Calculated properties

According to RPBE//rev-vdW-DF2, C2H6* → C2H5* + H* on Si/Ti-terminated Ti5Si3(0001) (remark: the program warned about an electronic state; its magnetic state may differ from rev-vdW-DF2's; the reactant is unbound in this method, so this means little) has an activation energy (Ea) relative to the adsorbed reactant state of 0.82 eV. According to RPBE-D3//r²SCAN+rVV10, Ta(NtBu)(NEt2)3 adsorbed on Si(100)-(2×1), with one H on each dimer atom (molecular adsorption, coverage 0.42 nm⁻²) (remark: not checked against measurements) has an electronic adsorption energy ΔE_ads, exothermic negative of -0.69 eV. At the r²SCAN with HSE06 band edges level, interstitial Ru in α-quartz GeO2 in P3121 (remark: a lower state may be missing; less sure for a partly filled d or f shell; a charge may not be stable; an unsure finite-size correction; the carriers may be the host's own; the host's gap may be too narrow) shows a (+5/+4) charge transition level above the VBM of 0.17 eV and a (+5/+4) charge transition level below the CBM of 5.32 eV. At the GGA-PBEsol level, rock salt Al0.83Sc0.17N with Lu on 2.08% of the cation sites (stress-free, one quasi-random Al39Sc8LuN48 cell) (remark: not checked against measurements) shows an a-axis lattice parameter of 4.150 Å. According to transition-state theory on optB88-vdW//r²SCAN+rVV10, the reaction CF3C2H4SH → C3H4F3S* + H* (by S-H scission) on pristine Cu(111) (0.88 nm² slab cell, gas phase at 10 Pa) (remark: r2SCAN+rVV10 missed its lab check on sticking probabilities; assumes that the H is carried off) has a base-10 logarithm of the per-site net rate in s⁻¹ at 150 °C, assuming no competing reactions of 3.6, a base-10 logarithm of the per-site net rate in s⁻¹ at 250 °C, assuming no competing reactions of 2.9, a base-10 logarithm of the per-site net rate in s⁻¹ at 350 °C, assuming no competing reactions of 2.4 and a base-10 logarithm of the per-site net rate in s⁻¹ at 450 °C, assuming no competing reactions of 2.0. According to ωB97M-V//ωB97X-D3(BJ), the gas-phase dissociation MoMe6⁺ (in loosely held pieces) → MoMe5 + CH3⁺ (remark: not checked against measurements) has a D(0 K) of 5.29 eV. At the vdW-DF2 level, HCl adsorbed at the bare WC(0001) surface terminated by W atoms (molecular adsorption, coverage 1.14 nm⁻²) (remark: at best metastable, as a reacted form is lower in r2SCAN+rVV10) shows a min. d(Cl–W), adsorbate Cl to surface W of 3.00 Å. At the rev-vdW-DF2 level, solid In(py)Br3 (molecular crystal, orthorhombic, Pbca, Z = 8) (remark: the crystal's structure is less sure, from a coarse mesh) shows a crystal density of 2.814 g cm⁻³, a min(a, b, c) of 11.314 Å, a second largest of the lattice parameters a, b and c of 13.261 Å, a longest cell axis length of 13.644 Å and a Γ-point frequency of the lowest optical branch of 14 cm-1. According to RPBE on rescaled PBEsol geometries, B-steps, running along a close-packed direction with triangular microfacets, on the (111) surface of Al in Fm-3m (non-reconstructed, one atomic layer in height) (remark: the same calculation in r2SCAN+rVV10 missed its lab check) has an isolated-step energy per unit length (extrapolated from terrace widths of 5.7 to 15.6 Å) of 77.0 meV/Å. At the r²SCAN level, oxygen vacancy near the Al2O3/Al0.25Ga0.75N(0001) interface (4.8 Å from the Ga-face Al0.25Ga0.75N (0001) interface (interface 1) into the amorphous Al2O3, bonded to 3 Al) (remark: one site in one model; the same calculation in HSE06 missed its lab check) shows a defect transition level (+1/0) above EV of Al0.25Ga0.75N of 2.05 eV. At the r²SCAN+rVV10 level, the etch step (*N)2(*NH)Ti(NH2) + HF(g) + H2O(g) → (*N)2(*NH)TiF + H2O(g) + NH3(g) (HF replacing NH2, with H2O as the proton's relay; Ti in place of the reacting Si atom) on β-Si3N4(0001) with 6.0 × 10¹⁴ NH2/cm² and 6.0 × 10¹⁴ NH/cm² (1.50 nm² surface cell) shows a new Ti-F bond length in the product of 1.82 Å. At the rev-vdW-DF2 on r²SCAN+rVV10 geometries level, Cl/graphene (single atom, free-standing sheet, C₆-ring vacancy with its 6 edge atoms replaced by N) (remark: barely checked against measurements) shows an adsorption energy at the most favorable site (isolated-atom reference, positive if exothermic) of 0.71 eV and an energy relative to ½ Cl2 (at its deepest site) of 0.71 eV. At the scalar-relativistic r²SCAN level, a two-atom system of uncharged C and Lu in free space (lowest-lying state found, taken as positive with the positive pole at Lu) shows a dipole at 0.5 Å internuclear separation of 0.22 D, a dipole at 0.6 Å internuclear separation of 0.79 D, a dipole at 0.7 Å internuclear separation of -1.08 D, a dipole at 0.8 Å internuclear separation of -0.48 D, a dipole at 0.9 Å internuclear separation of 0.23 D and a dipole at 1 Å internuclear separation of 1.08 D. At the r²SCAN+rVV10 level, MoOCl4 adsorbed on bare anatase TiO2(101) (coverage 0.86 per nm², reacted: split into MoOCl3 (on O and Ti) and Cl (on Ti), 1 Mo-Cl bond opened) (remark: not checked against measurements; other products may be lower) shows a reactive adsorption energy from the gas (negative if exothermic) of -1.72 eV. At the a collision-limit estimate on r²SCAN-D4//PBE0-D3(BJ) level, the gas-phase reaction Cr(PF3)3 → Cr(PF3)2 + PF3 (remark: not checked against measurements; a ground state's spin is unsure) shows an upper limit of log10 k∞ (k∞ in s⁻¹) at 200 °C of 4.4, an upper limit of log10 k∞ (k∞ in s⁻¹) at 300 °C of 6.8 and an upper limit of log10 k∞ (k∞ in s⁻¹) at 400 °C of 8.5. At the GGA-PBEsol level, w-Al0.67Sc0.33N:In with In at 2.08% of cation sites (stress-free, single Al31Sc16InN48 special quasirandom structure, lowest-barrier path found without constraints for polarization reversal in 48 formula units) (remark: not checked against measurements) shows a ΔEsw (switching barrier) of 64.4 meV per formula unit.